Computed values

Q: What does HSE06 give for an O vacancy with added F near the interface of orthorhombic Hf0.5Zr0.5O2(100) on amorphous SiO2 (1.9 Å into the a-SiO2 from interface 1) (remark: one site in one model; not checked against measurements)?
A: The binding energy (positive if bound) relative to interstitial F 5.9 Å into the amorphous SiO2 (Fermi level at mid-gap of orthorhombic Hf0.5Zr0.5O2) is 2.67 eV and the binding energy (positive if bound) relative to interstitial F 5.9 Å into the amorphous SiO2 (Fermi level at the CBM of orthorhombic Hf0.5Zr0.5O2) is 1.57 eV.